First-principles data

PBEsol run on non-polar orthorhombic (Pbcn) Hf0.75Zr0.25O2 with Sc on 6.25% of the cation sites and compensating vacancies on 1.56% of the O sites, stress-free, one quasi-random Hf23Zr7Sc2O63 cell (remark: not checked against measurements) finished: energy relative to the polar orthorhombic Pca2_1 phase = 85.7 meV per formula unit
r2SCAN+rVV10//rev-vdW-DF2 run on cyclo[C(CH3)CH2CH2CH2CH] adsorbed on Ir(100) (remark: the same calculation in rev-vdW-DF2 missed its lab check) finished: Ead (negative = bound) = -2.13 eV, reaction energy of formation from gaseous CH4 and gaseous H2 = 3.82 eV
r2SCAN run on Sn-doped InAlP2 (P-4m2, 3.12% of Al sites substituted, 3.4×10²⁰ cm⁻³), chemically ordered alloy, periodic neutral impurities, r2SCAN lattice of the undoped host, spin-orbit coupling neglected (remark: not checked against measurements; its carriers are neither clearly free nor bound) finished: total spin moment per impurity = 0.82 Bohr magnetons, magnetisation projected onto the Sn atom = 0.13 Bohr magnetons, local magnetic moment on the neighbors of Sn = 0.27 Bohr magnetons
RPBE run on Ru at the Rh/TaN coincidence phase boundary, (111) plane of Rh against the N-terminated (0001) plane of WC-type TaN, area per solute 1.00 nm², supercell with 16:13 surface cells, rotation angle 13.9°, in-plane strains in TaN of 1.5% and 1.5% (remark: the same calculation in r2SCAN missed its lab check; an idealized interface, with no sites tried inside the TaN; the fracture surfaces are metastable) finished: solute-induced change in the work of separation per solute atom in the Rice-Wang model, solute on the TaN side after fracture (negative = embrittling) = 1.10 eV
optB88-vdW//rev-vdW-DF2 run on the reaction Al(Me-amd)(C2H5)* → Al(Me-amd)* + C2H5* on Al/Cu-terminated η2-CuAl(001) (axes b < c < a), Me-amd: N,N'-dimethylacetamidinate (remark: this method puts whole depositions too far uphill) finished: reaction energy E_rxn, non-interacting separate adsorbates = 0.63 eV
HSE06 on r2SCAN geometries run on amorphous In-Ga-Zn oxide (In:Ga:Zn = 5:1:6), In atom (bonded to 5 O at 2.12 to 2.34 Å), defect-free, quenched sample 6 (remark: such values missed their lab check, which had only other elements; a learned potential made the glass) finished: ¹¹⁵In quadrupolar coupling constant C_Q = 257 MHz
r2SCAN+rVV10 run on SiH3(NMe2) adsorbed on α-quartz SiO2(10-10) with 7.6 vicinal silanols per nm², molecular adsorption, coverage 0.76 nm⁻² finished: adsorbate net charge from Bader analysis = 0.11 e, E_vac(after adsorption) − E_vac(before adsorption) = -0.64 eV
r2SCAN+rVV10//rev-vdW-DF2 run on AlH(CH3) surface species on the mixed Al–Sc termination of Al3Sc(111) with cyclopentadienyl (Cp) preadsorbed at an areal density of 3.0 nm⁻², supercell area of 2.03 nm² (remark: the same calculation in rev-vdW-DF2 missed its lab check on clean surfaces; the surface itself rearranges; may include a further rebuilding of the surface) finished: ΔEf vs. Al(s) and CH4(g) = -0.16 eV
DD-RSH-CAM run on orthorhombic tantalum(V) nitride, substitutional potassium on the tantalum site (KTa), 8f Wyckoff site, 6 N neighbours, mean distance 2.09 Å finished: highest thermodynamically stable charge state = 4 e
r2SCAN run on cubic yttrium oxide, tungsten hopping between interstitial positions, path: the lowest for long-range travel, charge +2 (remark: the supercell may bias an open shell's anisotropy; not checked against measurements) finished: biaxial strain sensitivity of the activation energy for migration, (001) plane, tension positive, signed minimum over orientations = -132 meV/%, biaxial strain sensitivity of the activation energy for migration, (001) plane, tension positive, signed maximum over orientations = 28 meV/%, minimum strain derivative of the migration barrier over orientations, uniaxial stress along [110] (tensile strain positive) = -122 meV/%, highest change in migration barrier per unit tensile strain over all orientations, uniaxial stress along [110] = 86 meV/%
r2SCAN+rVV10 on rescaled PBEsol geometries run on ruthenium (P63/mmc, #194), P atom adsorption on the (0001) surface, stepped (01-19), unreconstructed, step type: A (close-packed, square microfacet), step sequence: alternating A/B, avg. terrace width: 10.5 Å, P line density: 1 per 8.1 Å of step (remark: this method missed its lab check) finished: energy gain on moving from the preferred terrace site to the preferred step site (positive if more stable at the step) = 0.77 eV, ΔE_step per unit step length (P, terrace → step) = -95 meV/Å, base-10 logarithm of the occupation of the most favourable step site relative to the most favourable terrace site (dilute Boltzmann approximation, 25 °C) = 13.0, base-10 logarithm of the occupation of the most favourable step site relative to the most favourable terrace site (dilute Boltzmann approximation, 200 °C) = 8.2, base-10 logarithm of the occupation of the most favourable step site relative to the most favourable terrace site (dilute Boltzmann approximation, 400 °C) = 5.8
r2SCAN run on zinc-blende ZnS (F-43m), Au on Zn's site finished: Q_Bader(Au), q = +1 = 0.35 e, Q_Bader(Au), q = -1 = 0.13 e
binary-encounter-Bethe (BEB) theory on G0W0 levels//ωB97X-D3(BJ) run on gaseous CrO2(NMe2)2, name: bis(dimethylamido)dioxochromium (remark: not checked against measurements) finished: total ionization cross section at an incident electron energy of 70 eV = 23.4 Å², total ionization cross section at an incident electron energy of 100 eV = 23.3 Å², total ionization cross section at an incident electron energy of 200 eV = 19.2 Å², total ionization cross section at an incident electron energy of 500 eV = 11.6 Å², total ionization cross section at an incident electron energy of 1000 eV = 7.14 Å²
r2SCAN run on heavily arsenic-doped InP (F-43m, 1.2×10²¹ dopant atoms/cm³ on 6.25% of the phosphorus sites), neutral impurity under periodic boundary conditions, site-symmetry group -43m, cell constrained to the undoped r2SCAN+rVV10 lattice (remark: not checked against measurements) finished: average first-shell distance around arsenic = 2.609 Å, deviation of the arsenic position from the ideal site = 0.00 Å, mean bond distance between the atom to be replaced and its first neighbours in the perfect host crystal = 2.549 Å
r2SCAN+rVV10 with HSE06 band edges run on ordered Ga0.5Al0.5Sb (P-4m2, #115), substitutional ruthenium on the aluminum site (RuAl), ordered alloy (remark: such peaks were too low in GaN) finished: PL peak position for radiative hole capture by the 0 charge state = 0.41 eV
ωB97M-V/SMD//B3LYP-D4 run on reaction CH3C(O)OOH + SiF2(OH)(CH3) → CH3COOH + SiF2(OH)(OCH3) in aqueous solution, 1 mol dm⁻³ in pure water, undissociated forms, no explicit solvent (remark: checked against only a few measurements) finished: change in Gibbs energy on reaction at 25 °C = -318.4 kJ mol⁻¹, ΔE_elec of reaction = -325.6 kJ mol⁻¹